Simulation summary

| Formula | Space group | Case | Functional | Result |
|---|---|---|---|---|
| trigonal Ti3CoPt2Si3 | P3m1 | -1% biaxial strain parallel to (0001) | r²SCAN | length of lattice vector a 3.957 Å; c lattice constant 10.71 Å; ρ_calc 7.741 g/cc; mean nearest-neighbour distance 2.456 Å; minimum first-shell coordination distance d_min of Co 2.426 Å; distance from Co to its farthest first-shell neighbor 2.761 Å |
| TiCo5 | Cm | - | DFT-LDA | electronic DOS in a window of about ±0.2 eV centered on the Fermi energy 1.101 states/eV per atom; spin polarization around the Fermi energy -20.18 %; largest on-site spin moment 1.058 Bohr magnetons |
| HgMgSeTe | Pmn21 | - | LC-ωPBE | calculated band gap E_g 5.65 eV |
| Xe | P63/mmc | at 6 GPa | HSE06+D3 | electron effective mass m* 0.46 m_e |
| trigonal Hf4SnS3Se7 | P3m1 | - | LAK | harmonic average of the effective mass of holes over crystal directions 0.309 m_e |
| orthorhombic Ru2AgCu3 | Amm2 | - | PET-OMat-S (machine-learned potential) | incompressibility 167 GPa |
| La2WO6 | Pmn21 | -1.5% biaxial strain in the (001) plane | HISS | electron effective mass m* 1.40 m_e |
| In2CoNiSn2 | R3m | - | BEEF-vdW | volume 20.5 Å3/atom |
| trigonal MnTiSb2 | P-3m1 | lattice parameters set to MnHfSb2 values | HSE | electronic DOS in a window of about ±0.2 eV centered on the Fermi energy 0.324 states/eV per atom; spin polarization around the Fermi energy 48.09 %; shear modulus (VRH average) 34.30 GPa; isotropic Young's modulus in the Voigt–Reuss–Hill (VRH) scheme 82.93 GPa; elastic modulus C11 88.40 GPa; elastic modulus C12 28.19 GPa |
| orthorhombic Ca2SiTe4 | Imma | Imma ordering, 62% unlike pairs | GGA-PBEsol | volume 29.4 Å3/atom |
| hexagonal Ni2Ge | P-62m | - | TPSS | electronic DOS in a window of about ±0.2 eV centered on the Fermi energy 0.358 states/eV per atom |
| tetragonal Sn4ZnTe5 | I4 | - | PET-OMAD-S (machine-learned potential) | E_f -0.26 eV atom⁻¹ |